Calculated properties

| Compound | Space group | System | Theory | Remark | Result | observed |
|---|---|---|---|---|---|---|
| Mn2Fe2Co | R-3m | (10-11) surface plane, 4.2-Å-thick slab | PBEsol | doubtful | electronic DOS in a window of about ±0.2 eV centered on the Fermi energy 1.384 states/eV per atom; spin polarization around the Fermi energy -20.31 %; maximum local spin moment 2.371 Bohr magnetons | - |
| Zr3TiRh4 | P4/mmm | (110) surface plane, 11.0-Å-thick slab | PBEsol | - | electronic DOS in a window of about ±0.2 eV centered on the Fermi energy 0.923 states/eV per atom | - |
| Ru2GeSn | P4/mmm | (110) surface plane, 8.7-Å-thick slab | PBEsol | - | electronic DOS in a window of about ±0.2 eV centered on the Fermi energy 0.637 states/eV per atom | - |
| RhTeS2 | R-3m | (11-20) surface plane, 3.5-Å-thick slab | r²SCAN | doubtful | electronic DOS in a window of about ±0.2 eV centered on the Fermi energy 0.501 states/eV per atom | - |
| LaZn3Si | I4mm | (100) surface, 8.3 Å film | vdW-DF2 | - | electronic DOS in a window of about ±0.2 eV centered on the Fermi energy 0.620 states/eV per atom | - |
| Be6NiZn | R-3m | (11-20) surface plane, 7.3-Å-thick slab | SG4 | - | electronic DOS in a window of about ±0.2 eV centered on the Fermi energy 0.277 states/eV per atom | - |
| MgSc2Zn | P4mm | (110) surface plane, 8.9-Å-thick slab | r²SCAN-L | - | electronic DOS in a window of about ±0.2 eV centered on the Fermi energy 1.138 states/eV per atom | - |
| Fe3As | P6_3/mmc | (0001) surface plane, 6.3-Å-thick slab | HSE03 | - | electronic DOS in a window of about ±0.2 eV centered on the Fermi energy 0.315 states/eV per atom; spin polarization around the Fermi energy -62.48 %; maximum local spin moment 3.225 Bohr magnetons | - |
| Pd3S2 | R32 | (10-11) surface, 4.4 Å film | PBEsol | - | electronic DOS in a window of about ±0.2 eV centered on the Fermi energy 0.497 states/eV per atom | - |
| hR24-WB3 | - | (10-10) surface plane, 4.5-Å-thick slab | r²SCAN | - | electronic DOS in a window of about ±0.2 eV centered on the Fermi energy 0.340 states/eV per atom | - |
| MgAg3Ga3 | - | (10-11) film, about 13 Å thick (on the ordered crystal's own axes) | HSE06 | doubtful | electronic DOS in a window of about ±0.2 eV centered on the Fermi energy 0.225 states/eV per atom | - |
| Sc2GaSn3 | I4_1/amd | (001) surface plane, 15.1-Å-thick slab | HSE06 | - | electronic DOS in a window of about ±0.2 eV centered on the Fermi energy 0.415 states/eV per atom | - |
| NiAgBi2 | P-3m1 | (10-10) surface plane, 11.1-Å-thick slab | LDA | - | electronic DOS in a window of about ±0.2 eV centered on the Fermi energy 0.490 states/eV per atom | - |
| Rh5CoAl4 | - | slab cut parallel to the (110) plane, ~8 Å thick | r²SCAN | - | electronic DOS in a window of about ±0.2 eV centered on the Fermi energy 0.530 states/eV per atom; spin polarization around the Fermi energy -17.31 %; maximum local spin moment 2.304 Bohr magnetons | - |
| Mg2InN | P6_3/mmc | (11-20) surface plane, 4.8-Å-thick slab | PBEsol | - | electronic DOS in a window of about ±0.2 eV centered on the Fermi energy 0.501 states/eV per atom | - |
| Nb4BSi | P4/mcc | (101) surface, 7.6 Å film | HSE06 | - | electronic DOS in a window of about ±0.2 eV centered on the Fermi energy 0.523 states/eV per atom | - |
| Ti2CoIn | C2/m | (100) surface, 12.3 Å film | PBEsol | - | electronic DOS in a window of about ±0.2 eV centered on the Fermi energy 0.926 states/eV per atom | - |
| Y4Ag | I4/mmm | - | PBEsol | - | electronic DOS in a window of about ±0.2 eV centered on the Fermi energy 1.425 states/eV per atom; isotropic shear modulus μ (Hill approximation) 27.03 GPa; polycrystalline Young's modulus (Hill) 68.32 GPa; elastic modulus C11 86.11 GPa; elastic modulus C12 21.60 GPa; elastic modulus C13 38.03 GPa | - |
| Fe3Pt | I4/mmm | - | r²SCAN | - | electronic DOS in a window of about ±0.2 eV centered on the Fermi energy 0.741 states/eV per atom; spin polarization around the Fermi energy -63.12 %; maximum local spin moment 3.159 Bohr magnetons | Fe3Pt (ordered fcc, Pm-3m): ordered moment = 2.7 μB (for Fe) |
| RhAg2Zn5 | I4/mmm | (100) surface plane, 9.8-Å-thick slab | r²SCAN | - | electronic DOS in a window of about ±0.2 eV centered on the Fermi energy 0.243 states/eV per atom | - |
| Sc4IrCoNi2 | R-3m | (11-20) surface plane, 8.9-Å-thick slab | HSE06 | - | electronic DOS in a window of about ±0.2 eV centered on the Fermi energy 0.463 states/eV per atom | - |
| Zr4Mn | I4/m | (110) surface plane, 11.0-Å-thick slab | r²SCAN | - | electronic DOS in a window of about ±0.2 eV centered on the Fermi energy 1.103 states/eV per atom | - |
| TaAu5 | Amm2 | (010) surface plane, 4.2-Å-thick slab | LDA | - | electronic DOS in a window of about ±0.2 eV centered on the Fermi energy 0.561 states/eV per atom | - |
| TiSnSSe3 | Pm | - | LDA | - | electronic DOS in a window of about ±0.2 eV centered on the Fermi energy 0.316 states/eV per atom | - |
| Ti3Nb2 | I4/mmm | (001) surface plane, 7.3-Å-thick slab | PBEsol | - | electronic DOS in a window of about ±0.2 eV centered on the Fermi energy 2.046 states/eV per atom | - |
| Fe5PtPdNi3 | Amm2 | (010) surface plane, 3.6-Å-thick slab | r²SCAN | - | electronic DOS in a window of about ±0.2 eV centered on the Fermi energy 0.740 states/eV per atom; maximum local spin moment 3.238 Bohr magnetons | - |
| HfTiN | P3m1 | - | r²SCAN | - | electronic DOS in a window of about ±0.2 eV centered on the Fermi energy 0.835 states/eV per atom; average electron speed at the Fermi level 2.629 10⁵ m/s | - |
| HfTi2C2N | I4mm | (110) surface plane, 8.8-Å-thick slab | r²SCAN+SOC | - | electronic DOS in a window of about ±0.2 eV centered on the Fermi energy 0.224 states/eV per atom | - |
| WTi2VC4 | C2/m | (010) surface plane, 4.5-Å-thick slab | HSEsol | - | electronic DOS in a window of about ±0.2 eV centered on the Fermi energy 0.269 states/eV per atom | - |
| Ir7Rh3 | C2/m | - | PBEsol | - | electronic DOS in a window of about ±0.2 eV centered on the Fermi energy 1.004 states/eV per atom; isotropic shear modulus μ (Hill approximation) 221.8 GPa; polycrystalline Young's modulus (Hill) 552.6 GPa; polycrystalline Poisson's ratio ν (Hill average) 0.245; polycrystalline longitudinal sound velocity 5.763 km/s; transverse acoustic velocity v_T in polycrystalline form 3.347 km/s | - |
| TaNi4Ga | C2/m | (100) surface, 6.4 Å film | r²SCAN+rVV10 | - | electronic DOS in a window of about ±0.2 eV centered on the Fermi energy 0.610 states/eV per atom | - |
| Ti4MoIr3 | I4/mmm | (100) surface plane, 6.6-Å-thick slab | HSE06 | - | electronic DOS in a window of about ±0.2 eV centered on the Fermi energy 0.511 states/eV per atom | - |